Calculations on an As dangling bond (backed by one As, one Ga and one In) near the interface of Al2O3 on As-terminated In0.5Ga0.5As(001) (1.3 Å into the In0.5Ga0.5As from interface 2, the lower As-terminated (001) face of In0.5Ga0.5As against Al2O3) with HISS (remark: one site in one model; shallow levels aren't counted; the defect moves or rebonds away from this site) yield an energetically favoured charge state with E$_F$ at the top of the In$_{0.5}$Ga$_{0.5}$As valence band of 1 e and a q(E$_F$ = E$_{CBM}$), In$_{0.5}$Ga$_{0.5}$As of -1 e.